First-principles data

| compound | symmetry | theory | result |
|---|---|---|---|
| Ba2FeIrO6 | R-3m | r2SCAN meta-GGA | density 7.61 g cm⁻³; formation energy ΔEcp relative to the most competing phases 15 meV per atom; atomization energy per atom 5.35 eV per atom; N(EF) 0.21 per eV per atom |
| α-Zr2N2S | - | DFT-LDA | density 5.77 g cm⁻³ |
| SrSi2S5 | I-42d | r2SCAN meta-GGA | density 2.65 g cm⁻³; atomization energy per atom 4.47 eV per atom |
| Li2CoO3 | C2/c | r2SCAN+U | density 4.20 g cm⁻³; formation energy ΔEcp relative to the most competing phases -9 meV per atom |